First-principles data

At the r2SCAN level, Li1 N3 Zr2 in R3m shows an average volume per atom of 12.4 Å^3/atom.
According to r2SCAN, Ho3 Ir4 Si10 Sr2 in P4/mbm has an average volume per atom of 18.5 Å^3/atom.
At the r²SCAN+rVV10 level, Cd3 Cs2 S4 in P4_2/mcm shows an average volume per atom of 28.8 Å^3/atom.
According to r2SCAN, Be4 Cu3 Rh1 in P4/mmm has an average volume per atom of 9.9 Å^3/atom.